r²SCAN+rVV10 predicts that a (0001) slab of Bi2Te3 (dibismuth tritelluride) (No. 166) (tetradymite structure, 21.0 Å-thick slab, relaxed in a 1×1 surface cell, cut between atomic planes 2.97 Å apart, Te-terminated on both faces) (remark: may be a surface state) has a depth of the highest filled level below the vacuum level of 5.32 eV.
DFT-r2SCAN gives a (110) slab of SrF2 (strontium difluoride) (No. 225) (fluorite phase, 16.4 Å slab model, atomic positions optimized in a (1×1) cell, cleaved between atomic layers separated by 2.05 Å, each face exposing strontium and fluorine) (remark: may be a surface state) a depth of the highest filled level below the vacuum level of 6.83 eV.